DFT results

## YSc₄Zr in #38
DFT (r2SCAN) results
remark: the magnetic order is undecided
largest atomic moment: 0.29 μB
magnetisation: 0.00 T
size of the spin polarisation at Fermi level: 0.00 %
lead of parallel spins over the best other order: -1 meV per magnetic atom

## Rb₃AgSi₄ in #59
DFT (r2SCAN) results
bulk modulus: 21 GPa

## YCu2Sn2 in P4/nmm, (113) surface
DFT (r2SCAN) results
surface energy: 0.9 J/m²

## NbSiO4 in I41/amd, (100) surface
DFT (r2SCAN) results
ionization potential: 4.3 eV

## Mg₅VO₆ in #12, temperature: 300
DFT (r2SCAN) results
remark: without scattering by spins
lattice thermal conductivity in its best direction at 300 K by the Boltzmann equation in r2SCAN: 35.11 W/(m K)
mean lattice thermal conductivity with one isotope of each element at 300 K by the Boltzmann equation in r2SCAN: 31.71 W/(m K)
lattice thermal conductivity along a at 300 K by the Boltzmann equation in r2SCAN: 27.72 W/(m K)
lattice thermal conductivity along b at 300 K by the Boltzmann equation in r2SCAN: 35.11 W/(m K)
lattice thermal conductivity along c at 300 K by the Boltzmann equation in r2SCAN: 26.79 W/(m K)

## Rh₃Te₄ in #12
r2SCAN+rVV10 results
bulk modulus: 98 GPa

## Nd₂MgSnO₆ in #14
hybrid DFT (HSE06) results
energy of formation: -2.9 eV per atom

## Zr₂SiAs₃ in #115
DFT (r2SCAN) results
density: 6.49 g/cm³
energy above competing phases: 32 meV/atom
cohesive energy: 5.00 eV/atom
states at Fermi level: 0.27 per eV per atom